Simulation summary

| compound | symmetry | system | method | remark | result |
|---|---|---|---|---|---|
| Al4SbAs3 | P3m1 | - | DFT-PBEsol | without LO-TO splitting | highest-frequency Γ mode without LO–TO splitting 374 cm^-1 |
| Ga1 P4 Sc3 | Cm, no. 8 | - | DFT-PBE | - | m_h* (harmonic average over directions) 1.073 m_e |
| Pt1 S2 Se6 W3 | P3m1, no. 156 | strained +6.75% in shear between [1-100] and [0001] | PBE+D3(BJ) | - | average nearest-neighbor distance 2.499 Å; shortest bond length from Pt to its first coordination sphere 2.533 Å; distance from Pt to its farthest first-shell neighbor 2.579 Å |
| Ruddlesden–Popper Li2SrNb2O7 | I4/mmm, no. 139 | +1% [001] uniaxial strain | DFT-PBE | - | calculated bandgap 1.58 eV |